[GGA-PBEsol] MgCd2BiClI2 (Pm): bulk modulus = 15 GPa
[GGA-PBEsol] CoAl4 (R-3m): bulk modulus = 104 GPa
[GGA-PBEsol] AgCu₃In (Cm): bulk modulus = 129 GPa
[MACE-MPA-0 (machine-learned potential)] TaNb2Co2Mo (Cmmm): bulk modulus = 203 GPa
[GGA-PBEsol] As₃Ga₃InSb (Pm): bulk modulus = 60 GPa
[SevenNet-l3i5 (machine-learned potential)] IrRhTaZn (I-4m2): bulk modulus = 229 GPa
[GGA-PBEsol] lithium aluminum disulfide (I-42d): bulk modulus = 48 GPa
[GGA-PBEsol] MoNb₃W₂ (Amm2): bulk modulus = 245 GPa
[HSE06 hybrid DFT] EuInLaZn₃ (P3m1): bulk modulus = 41 GPa
[MACE-MPA-0 (machine-learned potential)] Si3Ge3N8 (R-3m): bulk modulus = 247 GPa
[r2SCAN meta-GGA] wurtzite gallium antimonide (P6₃mc): bulk modulus = 53 GPa; vs experiment: GaSb (zincblende, F-43m): bulk modulus 56 GPa
[GGA-PBEsol] CsLiRbSb (P2₁/m): bulk modulus = 13 GPa